| compound | space group | theory | interband part of Im ε(ω) at a photon energy of 3 eV | interband part of Im ε(ω) at a photon energy of 5 eV |
|---|---|---|---|---|
| SrPd4SnP2 | P4/mmm | r2SCAN meta-GGA | 7.8 | 5.6 |